Simulation summary

Q: What does r2SCAN+SOC give for Ag2Al (P4/nmm) (remark: doubtful)?
A: The N(E) within ~0.2 eV of EF is 0.291 states/eV per atom.

Task: estimate the DFT (PBEsol) result for a (001) thin film of YZn3 (about 10 Å thick, with Cd for the outermost Zn) (remark: doubtful).
Answer: N(E) within ~0.2 eV of EF 0.522 states/eV per atom

Q: What does DFT-LDA give for IrAg2CuAl4 (P3m1)?
A: The N(E) within ~0.2 eV of EF is 0.233 states/eV per atom.

Task: estimate the BEEF-vdW result for hafnium monoboride (Cmcm).
Answer: N(E) within ~0.2 eV of EF 0.511 states/eV per atom and Fermi-surface average of vF 4.365 10⁵ m/s

Task: estimate the DFT (PBEsol) result for NiFe (I41/amd).
Answer: N(E) within ~0.2 eV of EF 1.005 states/eV per atom, Fermi-surface average of vF 2.711 10⁵ m/s, spin polarization around the Fermi energy -66.24 % and maximum local spin moment 2.593 μB
In the lab, Fe0.5Ni0.5 (alloy, Fm-3m) shows an ordered moment of 2.54 μB (single crystal, for Fe, 300 K, disordered, neutron scattering).

Q: What does DFT-LDA give for a (100) slab of LaNiAgSi2 (P4/nmm) (4.2 Å film) (remark: doubtful)?
A: The N(E) within ~0.2 eV of EF is 0.519 states/eV per atom.

Task: estimate the HSE06 hybrid DFT result for PaO2 (Fm-3m).
Answer: N(E) within ~0.2 eV of EF 0.499 states/eV per atom and Fermi-surface average of vF 3.513 10⁵ m/s

Task: estimate the DFT (PBEsol) result for a (11-20) slab of TiVN (P3m1) (7.2 Å film).
Answer: N(E) within ~0.2 eV of EF 0.708 states/eV per atom, spin polarization around the Fermi energy 9.11 % and maximum local spin moment 0.559 μB